DFT results

When C6H18FeHgN4Sb2Se5 (P-1, no. 2) is calculated with HSE06 hybrid DFT, the calculated band gap energy E_g of the free-standing monolayer is 2.11 eV.
When C6H5Cl3KNO5Ru (P-1, no. 2) is calculated with HSE06 hybrid DFT, the calculated band gap energy E_g of the free-standing monolayer is 3.32 eV.
We ran r2SCAN+rVV10 on HfScTe4 (P2/m, no. 10) and found that its calculated band gap energy E_g of the free-standing monolayer is 0.00 eV.
When AuNaBr4 (P21/c, no. 14) is calculated with HSE06 hybrid DFT, the calculated band gap energy E_g of the free-standing monolayer is 2.39 eV.